Computed values

When Mg2LaZnP3 in P6_3/mmc is calculated with r²SCAN-L, the calculated width of the largest electronic gap close to EF is 0.804 eV and the calculated HOMO-LUMO gap is 0.804 eV. We ran DFT-LDA on Ta2NiAl3(10-10) surface in P6_3/mmc (4.4 Å film) and found that its density of states within about 0.2 eV of the Fermi energy is 0.898 states/eV per atom. We ran DFT (PBEsol) on Ge substituting for Al (site 2 of 2) in Ga4Al2BP7 in R3m (1 in 6) (remark: doubtful: it relaxed to a cell whose proportions differ from the given one's by over 8%) and found that its total magnetic moment per cell is 0.493 μ_B and its maximum local spin moment is 0.059 μ_B. We ran HSE12 on MnIr2Al3(101) surface in P4/mmm (11.2 Å film) and found that its calculated band-gap energy is 0.00 eV. When TiSiGe in Pm is calculated with DFT-LDA (remark: doubtful: it includes the strain energy of another functional's geometry), the ΔH_mix relative to TiSi2 (Cmcm) and TiGe2 (Cmcm) is 23.86 meV atom⁻¹. We ran DFT-LDA on TiAl5(010) surface in Cmmm (12.5 Å film) and found that its electron work function is 4.45 eV. We ran DFT-LDA on a neutral vacancy on the Zn sublattice in Mg5ZnIn2 in C2/m (32-atom cell) and found that its density of states within about 0.4 eV of the Fermi energy is 0.375 states/eV per atom. We ran SevenNet-l3i5 (machine-learned potential) on a neutral F vacancy (site 1 of 3) in a sheet of In3SeF7 (33-atom cell, from the pure elements) and found that its E_f is 3.23 eV.